Computed values

[HSE06@PBE] chalcopyrite MgSnAs2 [I-42d]: computed band-gap energy = 1.2 eV
[GW (G0W0@PBE)] TiO2 [I41/amd], on the lattice of HfO2: computed band-gap energy = 3.0 eV; vs experiment: unstrained TiO2 (phase not stated): band gap = 3.2 eV (pure)
[TPSS] Pt2SSe3 [Cm]: computed band-gap energy = 0.0 eV
[GGA-PBE] SrCo2O3 [Cmmm, no. 65], +1.6% (010) biaxial strain, out-of-plane dimension fixed: computed band-gap energy = 0.0 eV